Calculations on LaZrZnCd in I4/mmm with r2SCAN+SOC yield an atomic volume of 23.8 A^3/atom.

With MACE-MPA-0 (machine-learned potential), we obtain for L12 FePd$_3$ (under an applied pressure of 5 GPa) an atomic volume of 14.4 A^3/atom.

With PBEsol, we obtain for BeCdGeTe$_4$ in I$\bar{4}$ an atomic volume of 29.3 A^3/atom.

With HSE06, we obtain for Ca2C3 in C2/m an atomic volume of 14.6 A^3/atom.

Calculations on YCd$_2$BiO$_6$ in R3 with SevenNet-0 (machine-learned potential) yield an atomic volume of 14.5 A^3/atom.

With LDA, we obtain for ordered Ga$_{0.4}$Al$_{0.6}$As in Cm an atomic volume of 22.4 A^3/atom.

With HSE06+D3, we obtain for Ne in Pm$\bar{3}$n (remark: doubtful: two programs disagree under rVV10) an atomic volume of 19.2 A^3/atom.

Calculations on GaP$_3$ in R$\bar{3}$m with PBEsol yield an atomic volume of 17.0 A^3/atom.

Calculations on Sr2MnO3 in Immm with PET-OMat-S (machine-learned potential) yield an atomic volume of 15.1 A^3/atom.

Calculations on HfTiZnCu in P4mm with mBEEF yield an atomic volume of 15.9 A^3/atom.

Calculations on Mg$_3$AgCu$_2$ in P4/mmm with optB88-vdW yield an atomic volume of 16.4 A^3/atom.

Calculations on SrCaS2 in P4/mmm (+3% biaxial strain in the (001) plane) with WC yield an atomic volume of 26.0 A^3/atom.

Calculations on BAl$_3$P$_2$Sb$_2$ in Cm with r2SCAN yield an atomic volume of 22.1 A^3/atom.

With PBEsol, we obtain for Mg$_2$CdZnTe$_4$ in Pmm2 an atomic volume of 32.1 A^3/atom.

Calculations on ReRh$_2$ in Cmcm (under an applied pressure of 2.5 GPa) with r2SCAN yield an atomic volume of 13.8 A^3/atom.

With Stillinger-Weber (force field), we obtain for ordered ZnS$_{0.5}$Se$_{0.5}$ in P3m1 (+1% (0001) biaxial strain) an atomic volume of 21.7 A^3/atom.

Calculations on RbScZnCl$_6$ in P312 with SevenNet-l3i5+D3(BJ) (machine-learned potential) yield an atomic volume of 28.5 A^3/atom.

With r2SCAN, we obtain for GeSi$_2$ in P$\bar{3}$m1 (under an applied pressure of 1.5 GPa) an atomic volume of 20.5 A^3/atom.

Calculations on RbK4AuBi2 in R-3m with MACE-MPA-0+D3(BJ) (machine-learned potential) yield an atomic volume of 37.5 A^3/atom.

With PET-OMat-S (machine-learned potential), we obtain for Ti2In in Cmcm (-2.25% biaxial strain in the (001) plane) an atomic volume of 18.1 A^3/atom.

With optB88-vdW, we obtain for SrCaGe$_2$Se$_4$ in P2/m (+1.2% (001) biaxial strain) an atomic volume of 26.4 A^3/atom.

With MACE-MPA-0 (machine-learned potential), we obtain for AgYAl in P6$_3$/mmc an atomic volume of 21.8 A^3/atom.

Calculations on LiN$_3$ in C2/m with PET-OMAD-S (machine-learned potential) yield an atomic volume of 10.6 A^3/atom.

Calculations on Rh$_2$Fe$_3$ in I4/mmm with SOGGA yield an atomic volume of 12.5 A^3/atom.